r2SCAN gives an O atom (bonded to 1 In, 1 Ga and 1 Zn; 2.88 Å from the defect) at interstitial H (charge -1; as a hydroxyl; nearest metals Zn at 2.5 Å, Zn at 2.5 Å, Zn at 3.2 Å, Ga at 3.6 Å and In at 3.6 Å) in low-density non-crystalline InGaZnO4 (mass density 4.75 g/cm³) (remark: such values missed their lab check; a learned potential made the glass; metals trap two of the electrons, and in HSE06 such forms are almost never as stable as charge +1) an oxygen-17 quadrupolar coupling C_Q of 3.50 MHz and an electric field gradient asymmetry parameter of 0.42.
HSE06 on r²SCAN geometries gives an O atom (bonded to 4 In at 2.14 to 2.20 Å) in amorphous indium gallium zinc oxide with an atomic ratio of In:Ga:Zn = 5:1:3 (defect-free, quenched sample 3) (remark: such values missed their lab check; a learned potential made the glass) an oxygen-17 quadrupolar coupling C_Q of 1.13 MHz.
HSE06 on r²SCAN geometries gives an O atom (bonded to 2 In and 1 Zn; 2.61 Å from the defect) at interstitial H (charge +1; as a hydroxyl; nearest metals In at 2.5 Å, In at 2.7 Å, In at 2.7 Å, Zn at 2.8 Å and Zn at 3.0 Å) in amorphous indium gallium zinc oxide with an atomic ratio of In:Ga:Zn = 5:1:6 (remark: such values missed their lab check; a learned potential made the glass) an oxygen-17 quadrupolar coupling C_Q of 4.52 MHz.